TaWCN (Pmm2) was studied in r²SCAN, where its unit-cell edge length a equals 2.862 Å, its b-axis lattice constant equals 2.936 Å, its unit cell dimension c equals 10.14 Å, its mass density equals 15.23 g/cc, its mean NN distance equals 2.212 Å and its average distance d_avg from Ta to the 6 nearest atoms equals 2.223 Å.